DFT results

Q: What does vdW-DF-C09 give for rock-salt RbF (space group Fm-3m) (+2% uniaxial strain along [001], other dimensions held)?
A: The CBM effective mass is 0.46 m₀.

Q: What does r2SCAN give for hexagonal NaNbS2 (space group P-6m2) (biaxially strained by -3% in the (0001) plane)?
A: The CBM effective mass is 0.49 m₀.

Task: estimate the r2SCAN result for orthorhombic ordered Mg0.4Zn0.6S (space group Imm2) (+1% [010] uniaxial strain).
Answer: CBM effective mass 0.23 m₀

Task: estimate the r²SCAN+D4 result for triclinic C9H8BrNO2 (space group P-1) (at p = 6 GPa) (remark: doubtful).
Answer: CBM effective mass 3.65 m₀

Q: What does SCAN+rVV10 give for trigonal ordered Sn0.5Si0.5O2 (space group P312) (biaxially strained by -1.5% in the (0001) plane)?
A: The CBM effective mass is 0.59 m₀.

Task: estimate the r2SCAN result for β-BiNbO4 (biaxially strained by -0.5% in the (010) plane) (remark: doubtful).
Answer: CBM effective mass 1.04 m₀

Q: What does rVV10 give for triclinic C2H18CdN2O12S2 (space group P-1)?
A: The CBM effective mass is 0.81 m₀.

Q: What does r2SCAN give for a 2D sheet of ordered SnSe0.5Te0.5?
A: The CBM effective mass is 0.10 m₀.

Task: estimate the PBEsol result for rhombohedral Ga2Al5P7 (space group R3m) (+1% [11-20] uniaxial strain).
Answer: CBM effective mass 0.35 m₀

Task: estimate the HISS result for rhombohedral LiLa2FeO6 (space group R-3) (-0.75% [0001] uniaxial strain) (remark: not the ground state).
Answer: CBM effective mass 1.52 m₀

Q: What does WC give for triclinic ScBiS3 (space group P-1) (P-1-type order, 75% pairs of dissimilar atoms)?
A: The CBM effective mass is 0.95 m₀.

Q: What does LDA give for monoclinic C6H14O5 (space group C2)?
A: The CBM effective mass is 3.16 m₀.

Q: What does PBEsol give for tetragonal Cs2BaF4 (space group I4/mmm)?
A: The CBM effective mass is 0.48 m₀.

Q: What does PBEsol give for hexagonal KBaSb (space group P-62m)?
A: The CBM effective mass is 0.18 m₀.

Task: estimate the LDA result for C6H4BCl3N2Se (space group C2/m) (at 4.5 GPa) (remark: doubtful).
Answer: CBM effective mass 2.56 m₀

Task: estimate the mBJ result for monoclinic Y4SiO8 (space group C2/m) (at p = 6 GPa).
Answer: CBM effective mass 1.47 m₀

Q: What does r2SCAN give for rhombohedral RbK4AuAs2 (space group R-3m)?
A: The CBM effective mass is 0.25 m₀.

Q: What does r2SCAN give for monoclinic CdSbP (space group C2)?
A: The CBM effective mass is 0.23 m₀.

Q: What does TASK give for hexagonal ZnCN2 (space group P63/mmc)?
A: The CBM effective mass is 0.49 m₀.

Q: What does PBEsol give for rhombohedral ordered Mg0.5Cd0.5S0.75Se0.25 (space group R3m) (lattice parameters set to Mg2Zn2S3Se values)?
A: The CBM effective mass is 0.19 m₀.

Q: What does rVV10 give for monoclinic C26H16O2 (space group P21/c) (biaxially strained by +1% in the (010) plane)?
A: The CBM effective mass is 1.49 m₀.

Q: What does mBEEF give for trigonal ordered GaSi0.5Ge0.5O3 (space group P31m) (at p = 6 GPa)?
A: The CBM effective mass is 0.35 m₀.

Task: estimate the PBEsol result for rhombohedral ScC3O6H3 (space group R3m).
Answer: CBM effective mass 1.15 m₀

Task: estimate the LDA result for monoclinic C2H6S6 (space group P21/c).
Answer: CBM effective mass 1.91 m₀

Q: What does WC give for triclinic CaAgAuSiTe3Se (space group P1)?
A: The CBM effective mass is 0.49 m₀.

Task: estimate the PBEsol result for tetragonal Ti2RuNiP2 (space group I-42d).
Answer: CBM effective mass 1.14 m₀

Task: estimate the LDA result for rhombohedral Al3NO7 (space group R3m) (remark: doubtful).
Answer: CBM effective mass 6.68 m₀

Task: estimate the r2SCAN result for orthorhombic Li8SnPbO8 (space group Amm2) (lattice parameters set to Li8SnGeO8 values).
Answer: CBM effective mass 0.62 m₀

Task: estimate the r2SCAN result for orthorhombic BeCd2SSe2 (space group Imm2).
Answer: CBM effective mass 0.16 m₀

Task: estimate the rVV10 result for cubic Kr (space group Fm-3m).
Answer: CBM effective mass 0.43 m₀
As measured, Kr (solid, Fm-3m) has an electron mass of 0.5 m_e (from Wannier series of methyl iodide impurity, impurity absorption spectra).

Task: estimate the PBEsol result for monoclinic ZnGa2SeTe3 (space group C2).
Answer: CBM effective mass 0.20 m₀

Task: estimate the r²SCAN+D3(BJ) result for rhombohedral C3I3N3 (space group R-3c) (at p = 4.5 GPa).
Answer: CBM effective mass 0.83 m₀